Calculated properties

formula & case & method & local moment μ_O (within atomic spheres, t = 4.87 fs) [Bohr magnetons] & local moment μ_O (within atomic spheres, t = 10.43 fs) [Bohr magnetons] & local moment μ_O (within atomic spheres, t = 16.18 fs) [Bohr magnetons] & local moment μ_O (within atomic spheres, t = 25.02 fs) [Bohr magnetons] & local moment μ_O (within atomic spheres, t = 35.67 fs) [Bohr magnetons] & local moment μ_O (within atomic spheres, t = 48.05 fs) [Bohr magnetons] \\
\hline
initially clean Al(110) with 4.4 O atoms added per nm² & recoil ejection of O from the surface, outermost O atom with 2 O-Al bonds to the surface, 10.63 eV recoil along the outward surface normal, 0.90 nm² cell, 0 K, single trajectory & r2SCAN molecular dynamics & 0.00 & 0.00 & 0.59 & 1.10 & 1.15 & 1.20 \\